Simulation summary

| crystal | space group | theory | result |
|---|---|---|---|
| triclinic scandium titanium vanadium oxide (ScTi2VO6) | P1 | r2SCAN+U | B0 192 GPa |
| orthorhombic barium osmium oxide (BaOsO5) | Imm2 | r2SCAN shifted to the HSE06 gap | calculated E_onset − Eg 0.12 eV; photon energy at which the direct absorption coefficient reaches 10 μm⁻¹ 3.87 eV; absorption coefficient at 589 nm from direct transitions 0.00 per μm; η_max of an ideal 0.5 μm thick solar cell (direct transitions only) 5.2 % |
| monoclinic intermetallic Zr2Fe7 | C2/m | DFT-r2SCAN | m(Zr) -0.58 μB |
| orthorhombic ClI2La | Cmcm | r2SCAN+rVV10 | minimum La–Cl interatomic distance 2.80 angstrom; minimum La–I interatomic distance 3.31 angstrom |